First-principles data

When IrN<sub>3</sub>F<sub>2</sub> in Fdd2 is calculated with hybrid DFT (HSE06), the computed minimum direct energy gap is 2.67 eV.
When CuMg<sub>2</sub>InW<sub>4</sub>O<sub>16</sub> in C2 is calculated with hybrid DFT (HSE06), the computed minimum direct energy gap is 2.87 eV, the bandgap calculated with spin–orbit coupling (SOC) is 2.73 eV, the density is 5.89 g/cc and the ΔE vs. competing phases is 61 meV per atom.
When LiLa<sub>2</sub>BiO<sub>6</sub> in P2<sub>1</sub>/c is calculated with DFT (r2SCAN), the computed minimum direct energy gap is 3.18 eV.
When Na5InO4 in Pmmn is calculated with hybrid DFT (HSE06), the computed minimum direct energy gap is 3.31 eV, the density is 3.19 g/cc and the ΔE vs. competing phases is -16 meV per atom.